Computed values

With PET-MAD-S 1.6 (machine-learned potential), we obtain for Ba3Ag2Bi4 (C2/m) a modulus of rigidity (Hill average) of 14.10 GPa, a Young's modulus (Voigt–Reuss–Hill average) of 37.21 GPa, a Poisson's ratio ν_H in the Hill approximation of 0.319, a longitudinal sound velocity v_l (polycrystalline) of 2.651 km/s, a transverse wave speed c_T in a polycrystalline solid of 1.366 km/s and a θ_D from elastic constants of 138.3 K.

With r2SCAN-L, we obtain for C4H4GaI3N2 (No. 2) (at a pressure of 6 GPa) a theoretical min. direct gap of 2.103 eV.

With r2SCAN0, we obtain for MgZnC (F-43m) a power reflection coefficient at 589 nm of 24.74 %, a real part of the complex refractive index at 589 nm of 2.979, a k (589 nm) of 0.001, a real part of the complex refractive index at 193 nm of 2.522 and a k (193 nm) of 3.035.

With M05-2X, we obtain for SrSiF6 (No. 148) a theoretical min. direct gap of 13.57 eV.